Computed values

| Formula | Symmetry | Functional | Result | experiment |
|---|---|---|---|---|
| MgHg2Se3 | Cmc21 | r2SCAN+U | density 6.45 g/cm³; energy above competing phases 18 meV/atom | - |
| CaCu3Pt4O12 | Im-3 | DFT (r2SCAN) | density 9.46 g/cm³; energy above competing phases 38 meV/atom | - |
| ordered Hg$_{0.5}$Cd$_{0.5}$Se$_{0.5}$S$_{0.5}$ | Cc, monoclinic | DFT (r2SCAN) | density 6.43 g/cm³; energy above competing phases 33 meV/atom; cohesive energy 2.26 eV/atom | - |
| Pr$_2$PbSi$_2$S$_8$ | Cc, monoclinic | DFT (r2SCAN) | density 4.18 g/cm³; energy above competing phases -15 meV/atom | Pr2PbSi2S8 (R-3c): density 4.299 g/cm³ (powder, X-ray density) |
| SnSc$_2$Sb | Cmcm, orthorhombic | optB86b-vdW | density 5.66 g/cm³; energy above competing phases 30 meV/atom; states at Fermi level 0.41 per eV per atom | - |
| Sn$_2$CuFe$_2$ | Pmma, orthorhombic | DFT (r2SCAN) | density 8.35 g/cm³; energy above competing phases 115 meV/atom; cohesive energy 3.83 eV/atom; states at Fermi level 0.33 per eV per atom | - |
| Fe3Ga2Si4 | Cmcm | DFT (r2SCAN) | density 6.31 g/cm³; energy above competing phases 90 meV/atom; cohesive energy 4.40 eV/atom; states at Fermi level 0.20 per eV per atom | - |
| murdochite-type MnMg$_6$O$_8$ | - | DFT (r2SCAN) | density 3.73 g/cm³; energy above competing phases -13 meV/atom; cohesive energy 5.24 eV/atom | - |